Calculated properties

Boltzmann equation in r2SCAN predicts that cristobalite-type boron arsenate [I-4] (temperature: 300, grain: 20) has a mean lattice thermal conductivity at 300 K by the Boltzmann equation in r2SCAN of 42.23 W/(m K), a lattice thermal conductivity in its worst direction at 300 K by the Boltzmann equation in r2SCAN of 37.44 W/(m K), a ratio of the best direction's lattice thermal conductivity to the worst's at 300 K by the Boltzmann equation in r2SCAN of 1.19, a mean width of the phonons, as a share of their frequency, at 300 K by the Boltzmann equation in r2SCAN of 0.69 %, a share of the lattice thermal conductivity that is tunnelling between modes at 300 K by the Boltzmann equation in r2SCAN of 0.23 % and a mean lattice thermal conductivity in r2SCAN at 300 K in grains of 20 nm of 9.9 W/(m K).

Boltzmann equation in r2SCAN+D4 gives PtGa2V2Te7 [R3m] (temperature: 300) (remark: without scattering by spins) a mean lattice thermal conductivity at 300 K by the Boltzmann equation in r2SCAN of 9.80 W/(m K).

Boltzmann equation in r2SCAN+D4 predicts that TmOCl [R-3m] (temperature: 300) has a mean lattice thermal conductivity at 300 K by the Boltzmann equation in r2SCAN of 13.08 W/(m K), a mean width of the phonons, as a share of their frequency, in r2SCAN with dispersion forces at 300 K of 1.0 % and a share of the lattice thermal conductivity that is tunnelling between modes at 300 K by the Boltzmann equation in r2SCAN of 1.00 %.

Boltzmann equation in r2SCAN predicts that beta-Ga2O3 [C2/m] (temperature: 300) has a mean lattice thermal conductivity at 300 K by the Boltzmann equation in r2SCAN of 17.63 W/(m K), a lattice thermal conductivity in its worst direction at 300 K by the Boltzmann equation in r2SCAN of 13.71 W/(m K), a ratio of the best direction's lattice thermal conductivity to the worst's at 300 K by the Boltzmann equation in r2SCAN of 1.60, a mean width of the phonons, as a share of their frequency, at 300 K by the Boltzmann equation in r2SCAN of 1.32 % and a share of the lattice thermal conductivity that is tunnelling between modes at 300 K by the Boltzmann equation in r2SCAN of 1.75 %. Measurements on Ga2O3 (C2/m) find a thermal conductivity of 0.2 W/(cm K) (β).

Boltzmann equation in r2SCAN gives KLi2Ba4Fe2H15 [P-3m1] (temperature: 300) a mean lattice thermal conductivity at 300 K by the Boltzmann equation in r2SCAN of 4.20 W/(m K), a lattice thermal conductivity in r2SCAN at 300 K in the worst direction of 2.82 W/(m K), a ratio of the lattice thermal conductivity in r2SCAN at 300 K in the best direction to that in the worst of 1.7, a mean width of the phonons, as a share of their frequency, in r2SCAN at 300 K of 2.2 % and a share of the lattice thermal conductivity that is tunnelling between modes at 300 K by the Boltzmann equation in r2SCAN of 4.02 %.

Boltzmann equation in r2SCAN gives ZnSb2 [P21/c] (temperature: 300) a mean lattice thermal conductivity at 300 K by the Boltzmann equation in r2SCAN of 6.73 W/(m K), a lattice thermal conductivity in its worst direction at 300 K by the Boltzmann equation in r2SCAN of 5.53 W/(m K), a ratio of the best direction's lattice thermal conductivity to the worst's at 300 K by the Boltzmann equation in r2SCAN of 1.59, a mean width of the phonons, as a share of their frequency, at 300 K by the Boltzmann equation in r2SCAN of 0.92 % and a share of the lattice thermal conductivity that is tunnelling between modes at 300 K by the Boltzmann equation in r2SCAN of 1.65 %.

Boltzmann equation in r2SCAN predicts that phosphorus(V) oxide [P321] (temperature: 300, grain: 20) has a mean lattice thermal conductivity at 300 K by the Boltzmann equation in r2SCAN of 17.68 W/(m K), a lattice thermal conductivity in its worst direction at 300 K by the Boltzmann equation in r2SCAN of 14.28 W/(m K), a ratio of the best direction's lattice thermal conductivity to the worst's at 300 K by the Boltzmann equation in r2SCAN of 1.36, a mean width of the phonons, as a share of their frequency, at 300 K by the Boltzmann equation in r2SCAN of 1.05 %, a share of the lattice thermal conductivity that is tunnelling between modes at 300 K by the Boltzmann equation in r2SCAN of 2.29 % and a mean lattice thermal conductivity in r2SCAN at 300 K in grains of 20 nm of 6.3 W/(m K).

Boltzmann equation in r2SCAN gives Li2BeSiS4 [P-42c] (temperature: 300) a mean lattice thermal conductivity at 300 K by the Boltzmann equation in r2SCAN of 15.49 W/(m K), a lattice thermal conductivity in its worst direction at 300 K by the Boltzmann equation in r2SCAN of 15.39 W/(m K), a ratio of the best direction's lattice thermal conductivity to the worst's at 300 K by the Boltzmann equation in r2SCAN of 1.02, a mean width of the phonons, as a share of their frequency, at 300 K by the Boltzmann equation in r2SCAN of 0.87 % and a share of the lattice thermal conductivity that is tunnelling between modes at 300 K by the Boltzmann equation in r2SCAN of 1.54 %.

Boltzmann equation in r2SCAN gives ZnMoN2 [P63mc] (temperature: 300, grain: 20) a mean lattice thermal conductivity at 300 K by the Boltzmann equation in r2SCAN of 18.70 W/(m K), a lattice thermal conductivity in its worst direction at 300 K by the Boltzmann equation in r2SCAN of 12.09 W/(m K), a ratio of the best direction's lattice thermal conductivity to the worst's at 300 K by the Boltzmann equation in r2SCAN of 1.82, a mean width of the phonons, as a share of their frequency, at 300 K by the Boltzmann equation in r2SCAN of 1.30 %, a share of the lattice thermal conductivity that is tunnelling between modes at 300 K by the Boltzmann equation in r2SCAN of 1.00 % and a mean lattice thermal conductivity in r2SCAN at 300 K in grains of 20 nm of 7.3 W/(m K).

Boltzmann equation in r2SCAN gives SrCaLuInTe4 [P2/m] (temperature: 300) a mean lattice thermal conductivity at 300 K by the Boltzmann equation in r2SCAN of 1.80 W/(m K), a lattice thermal conductivity in its worst direction at 300 K by the Boltzmann equation in r2SCAN of 1.62 W/(m K), a ratio of the best direction's lattice thermal conductivity to the worst's at 300 K by the Boltzmann equation in r2SCAN of 1.21, a mean width of the phonons, as a share of their frequency, in r2SCAN at 300 K of 2.7 % and a share of the lattice thermal conductivity that is tunnelling between modes at 300 K by the Boltzmann equation in r2SCAN of 8.26 %.

Boltzmann equation in r2SCAN gives stannite-type Cu2ZnSiTe4 (temperature: 300) a mean lattice thermal conductivity at 300 K by the Boltzmann equation in r2SCAN of 8.60 W/(m K), a lattice thermal conductivity in its worst direction at 300 K by the Boltzmann equation in r2SCAN of 7.35 W/(m K), a ratio of the best direction's lattice thermal conductivity to the worst's at 300 K by the Boltzmann equation in r2SCAN of 1.25, a mean width of the phonons, as a share of their frequency, at 300 K by the Boltzmann equation in r2SCAN of 1.01 % and a share of the lattice thermal conductivity that is tunnelling between modes at 300 K by the Boltzmann equation in r2SCAN of 1.03 %.

Boltzmann equation in r2SCAN gives CsAlSi7P2 [P21/m] (temperature: 300) a mean lattice thermal conductivity at 300 K by the Boltzmann equation in r2SCAN of 10.79 W/(m K), a lattice thermal conductivity in r2SCAN at 300 K in the worst direction of 1.47 W/(m K), a ratio of the lattice thermal conductivity in r2SCAN at 300 K in the best direction to that in the worst of 11.6, a mean width of the phonons, as a share of their frequency, in r2SCAN at 300 K of 0.6 % and a share of the lattice thermal conductivity that is tunnelling between modes at 300 K by the Boltzmann equation in r2SCAN of 2.54 %.

Boltzmann equation in r2SCAN+rVV10 predicts that Te7S2 [C2] (temperature: 300) has a mean lattice thermal conductivity at 300 K by the Boltzmann equation in r2SCAN of 1.10 W/(m K), a lattice thermal conductivity in its worst direction at 300 K by the Boltzmann equation in r2SCAN of 0.82 W/(m K), a ratio of the best direction's lattice thermal conductivity to the worst's at 300 K by the Boltzmann equation in r2SCAN of 1.80, a mean width of the phonons, as a share of their frequency, at 300 K by the Boltzmann equation in r2SCAN of 2.47 % and a share of the lattice thermal conductivity that is tunnelling between modes at 300 K by the Boltzmann equation in r2SCAN of 7.59 %.

Boltzmann equation in r2SCAN+rVV10 gives Be6PdPtTe8 [Pmm2] (temperature: 300) a mean lattice thermal conductivity at 300 K by the Boltzmann equation in r2SCAN of 18.75 W/(m K), a lattice thermal conductivity in r2SCAN with dispersion forces at 300 K in the worst direction of 6.06 W/(m K), a ratio of the lattice thermal conductivity in r2SCAN with dispersion forces at 300 K in the best direction to that in the worst of 4.2, a mean width of the phonons, as a share of their frequency, in r2SCAN with dispersion forces at 300 K of 0.3 % and a share of the lattice thermal conductivity that is tunnelling between modes at 300 K by the Boltzmann equation in r2SCAN of 0.58 %.

Boltzmann equation in r2SCAN gives MgAlRhO4 [Imma] (temperature: 300, grain: 20) a mean lattice thermal conductivity at 300 K by the Boltzmann equation in r2SCAN of 46.12 W/(m K), a lattice thermal conductivity in its worst direction at 300 K by the Boltzmann equation in r2SCAN of 40.16 W/(m K), a ratio of the best direction's lattice thermal conductivity to the worst's at 300 K by the Boltzmann equation in r2SCAN of 1.31, a mean width of the phonons, as a share of their frequency, at 300 K by the Boltzmann equation in r2SCAN of 0.55 %, a share of the lattice thermal conductivity that is tunnelling between modes at 300 K by the Boltzmann equation in r2SCAN of 0.78 % and a mean lattice thermal conductivity in r2SCAN at 300 K in grains of 20 nm of 9 W/(m K).

Boltzmann equation in r2SCAN+rVV10 gives TlScSe2 [R-3m] (temperature: 300) a mean lattice thermal conductivity at 300 K by the Boltzmann equation in r2SCAN of 1.76 W/(m K), a lattice thermal conductivity in its worst direction at 300 K by the Boltzmann equation in r2SCAN of 1.38 W/(m K), a ratio of the best direction's lattice thermal conductivity to the worst's at 300 K by the Boltzmann equation in r2SCAN of 1.41, a mean width of the phonons, as a share of their frequency, at 300 K by the Boltzmann equation in r2SCAN of 4.06 % and a share of the lattice thermal conductivity that is tunnelling between modes at 300 K by the Boltzmann equation in r2SCAN of 5.62 %.